Simulation summary

| Formula | Symmetry | Functional | Result |
|---|---|---|---|
| NdCo2As2 | I4/mmm | DFT-r2SCAN | permittivity at 633 nm (ε1) 2.0; permittivity at 633 nm (ε2) 15 |
| beta-NH4LiSO4 | Pna21, orthorhombic | DFT-HSE06 | calculated band gap 7.17 eV |